Simulation summary

| crystal | case | functional | remark | result |
|---|---|---|---|---|
| hexagonal 2H-WS2 (P63/mmc) with S sites 1.56% occupied by Br (5.7×10²⁰ dopants/cm³) | layered bulk, neutral dopants in a periodic supercell, undoped r2SCAN+rVV10 lattice parameters, without SOC | TASK on r2SCAN+rVV10 geometries | not checked against measurements; its carriers are neither clearly free nor bound | theoretical mean energy of the majority-spin impurity band in the gap (above the valence band edge) 1.28 eV; theoretical bottom of the majority-spin impurity band in the gap (above the valence band edge) 1.13 eV; theoretical top of the majority-spin impurity band in the gap (above the valence band edge) 1.40 eV; filling of the majority-spin impurity band in the gap 65 %; share on Br of the majority-spin impurity band in the gap 8 %; share on Br's neighbors of the majority-spin impurity band in the gap 52 % |
| B-doped 4H-SiC (P6₃mc, 1.56% of C sites substituted, 7.6×10²⁰ cm⁻³) | uncharged dopants in a regular array, each on a quasi-cubic site next to 4 silicon atoms, r2SCAN lattice as before doping, 3m symmetry at the dopant, SOC ignored | DFT (r2SCAN) | not checked against measurements; another form is close in energy, and other methods may prefer it; its carriers are neither clearly free nor bound; the valence band edge is ill-defined | theoretical mean energy of the majority-spin impurity band in the gap (above the valence band edge) 0.09 eV; theoretical bottom of the majority-spin impurity band in the gap (above the valence band edge) -0.01 eV; theoretical top of the majority-spin impurity band in the gap (above the valence band edge) 0.22 eV; filling of the majority-spin impurity band in the gap 66 %; share on B of the majority-spin impurity band in the gap 15 %; share on B's neighbors of the majority-spin impurity band in the gap 14 % |
| B-doped 4H-SiC (P6₃mc, 0.781% of C sites substituted, 3.8×10²⁰ cm⁻³) | uncharged dopants in a regular array, each on a quasi-cubic site next to 4 silicon atoms, r2SCAN lattice as before doping, 3m symmetry at the dopant, SOC ignored | TASK on r2SCAN geometries | not checked against measurements; another form is close in energy, and other methods may prefer it; its carriers are neither clearly free nor bound; the valence band edge is ill-defined | theoretical mean energy of the majority-spin impurity band in the gap (above the valence band edge) 0.06 eV; theoretical bottom of the majority-spin impurity band in the gap (above the valence band edge) -0.11 eV; theoretical top of the majority-spin impurity band in the gap (above the valence band edge) 0.16 eV; filling of the majority-spin impurity band in the gap 87 %; share on B of the majority-spin impurity band in the gap 12 %; share on B's neighbors of the majority-spin impurity band in the gap 12 % |
| nitrogen-doped silicon (Fd-3m) with a substitutional dopant concentration of 7.7×10²⁰ cm⁻³ (1.56 at.%) | ordered neutral dopants, r2SCAN lattice parameters of the pristine host, site symmetry 3m, spin-orbit coupling neglected | LAK on r2SCAN geometries | not checked against measurements; another form is close in energy, and other methods may prefer it | theoretical mean energy of the majority-spin impurity band in the gap (above the valence band edge) 0.09 eV; theoretical bottom of the majority-spin impurity band in the gap (above the valence band edge) -0.03 eV; theoretical top of the majority-spin impurity band in the gap (above the valence band edge) 0.16 eV; filling of the majority-spin impurity band in the gap 100 %; share on N of the majority-spin impurity band in the gap 12 %; share on N's neighbors of the majority-spin impurity band in the gap 37 % |